First-principles data

cubic Nb₆Zr₁₂Hf₈ScN₂₇ (Fm3̄m), neutral N vacancy (VN) by r²SCAN => total magnetic moment difference (cell with one vacancy minus perfect cell) 0.00 Bohr magnetons
orthorhombic GaWVB₂ (Pmmn), neutral Ga vacancy (Vac_Ga) by r²SCAN => total magnetic moment difference (cell with one vacancy minus perfect cell) 0.00 Bohr magnetons